Formula & Symmetry & System & Method & Remark & Result \\
\hline
VPd3 & Pm-3m & Mg substituting for Pd, 1 in 24 & HSE & doubtful & substitution energy -2.13 eV \\
SnGe2STe2 & P3m1 & neutral S vacancy, 24-atom cell & MS0 & - & net spin moment of the cell 0.049 μB; largest spin moment on one atom 0.005 μB \\
calcium indium oxide (Ca3InO) & P63/mmc, No. 194 & (11-20) slab, 6.8 Å thick film & HISS & doubtful: it includes the strain energy of another functional's geometry & surface energy 0.84 J/m² \\
ordered Hf0.75Zr0.25STe & Pm, No. 6 & - & LDA & - & density of states within about 0.4 eV of the Fermi level 0.208 states/eV per atom \\
ordered Ga0.25Al0.75As0.25P0.25Sb0.5 & Cm, No. 8 & - & LDA & - & hole mass (harmonic mean over directions) 0.180 m_e; shear modulus (Hill average) 38.47 GPa; Young's modulus (Hill average) 96.72 GPa; highest zone-centre vibration of the computed cell 415.7 cm⁻¹; Poisson's ratio (Hill average) 0.257; Vickers hardness (empirical estimate) 5.810 GPa \\
zirconium titanium molybdenum carbide (Zr2TiMoC4) & C2/m, No. 12 & neutral Zr on the Ti site, 32-atom cell, chemical potentials of the pure elements & GGA-PBEsol & - & formation energy 0.22 eV \\
magnesium titanium bismuth oxide (Mg3Ti5BiO15) & P1, No. 1 & distant dopant pair & HSE & - & lattice constant a 7.091 Å; lattice constant b 9.262 Å; lattice constant c 9.348 Å; shortest distance between the two Bi atoms 4.382 Å \\
Mg9InGa2 intermetallic & P4/mmm, No. 123 & Ge on the Ga site, doped with 12.5% germanium & r²SCAN & - & mean distance from the doped site to its 12 nearest neighbours 3.062 Å; change in volume per atom -0.098 % \\
vanadium cadmium bromide (V2CdBr6) & C2/m, No. 12 & 2D sheet, thickness 1 layer & HSE06+D3 & not the ground state & mean distance to the nearest neighbour 2.666 Å; height between the outermost atoms 3.090 Å; lattice constant a 3.877 Å; lattice constant b 20.24 Å \\
SiSe2 & P-4m2, No. 115 & 2D sheet, 3-layer & r²SCAN+D3(BJ) & - & mean electron effective mass 0.25 electron masses \\
Cd2SeTe & Pmn21 & (010) surface, 8.9 Å film & TPSS & - & electron affinity 4.01 eV \\
MgTlO6I & P312 & neutral Mg interstitial, 27-atom cell, from the pure elements & HSE & doubtful: it includes the strain energy of another functional's geometry & formation energy -2.38 eV \\
Ba2Pt5Au5 intermetallic & Pmmm, No. 47 & Ca on the Ba site (next to 6 Au and 12 Pt), 1-in-4 replacement & HSE & - & density of states within about 0.4 eV of the Fermi level 0.327 states/eV per atom \\
cesium calcium cadmium sulfide (Cs2CaCd2S4) & C2/m, No. 12 & (010) slab, 6.3 Å thick film & MS1 & doubtful: it includes the strain energy of another functional's geometry & surface energy 0.51 J/m² \\
platinum silicide (Pt2Si3) & P63/mmc, No. 194 & Pb on the Pt site, 1-in-12 replacement & GGA-PBEsol & - & substitution energy 3.98 eV \\
FePb2C6N6 & P-3 & sheet, 2 layers & r²SCAN & - & electron affinity 0.75 eV \\